Formula  Space group  Functional  Mean distance from the Pd site to its 12 nearest neighbours [Å]
Au4PdIn  C2/m, No. 12  r2SCAN  2.914